Simulation summary

Na3YSc2Se6 (C2/m) by r²SCAN -> mean Bader basin volume (Na) 9.5 Å³, mean Bader basin volume (Y) 14.9 Å³, mean Bader basin volume (Sc) 10.9 Å³, mean Bader basin volume (Se) 36.9 Å³